First-principles data

- BiSiAsO5 (space group Cc): DFT (r2SCAN) net magnetization 0.00 μ_B/atom
- LiSr$_{2}$SbTe (space group No. 194): r2SCAN+rVV10 bulk modulus B$_{0}$ 37 GPa
- Na$_{6}$TiO$_{4}$(O$_{2}$)$_{2}$ (space group No. 11): DFT (r2SCAN) calculated direct band gap 0.46 eV
- Li2Al2VO5 (space group P-1): r2SCAN+U shear modulus 116 GPa, Young's modulus of elasticity 282 GPa
- ZrCuSi (space group Pnma), (013) surface: DFT (r2SCAN) work function 4.05 eV
- Ag$_{2}$MgSn$_{2}$Cl$_{8}$ (space group No. 34), carriers: holes: HSE06 with spin-orbit coupling where it matters, at 300 K HSE06 hole DOS mass 0.81 m_e
- Cs2LiAlAsP (space group Pbam): r2SCAN+rVV10 calculated density 4.08 g cm⁻³, cohesive energy (E$_{coh}$) 3.05 eV per atom
- Na$_{5}$Cu$_{5}$O$_{6}$F$_{2}$ (space group No. 11): DFT (r2SCAN) bulk modulus B$_{0}$ 60 GPa
- LiCu15InB15S32 (space group P1): B3LYP mean atomic volume 15.2 Å³/atom
- LaYO$_{2}$ (space group No. 99): DFT (r2SCAN) mean atomic volume 23.7 Å³/atom
- Ba$_{5}$Ge$_{2}$N$_{6}$ (space group No. 12): r2SCAN+rVV10 E$_{form}$ -0.71 eV per atom
- CuZn$_{2}$ScO$_{4}$ (space group No. 164): DFT (r2SCAN) net magnetization 0.00 μ_B/atom
- ThSi3N (space group P-3m1), (0001) surface: DFT (r2SCAN) ionisation energy 3.87 eV
- Ca$_{15}$RuO$_{16}$ (space group No. 229): DFT (r2SCAN) net magnetization 0.00 μ_B/atom
- Rb$_{6}$BaCa$_{4}$Zr$_{3}$O$_{14}$ (space group No. 5): HSEsol net magnetization 0.00 μ_B/atom
- Cs2BaSiO4 (space group C2/m): hybrid DFT (HSE06) calculated bandgap energy 4.98 eV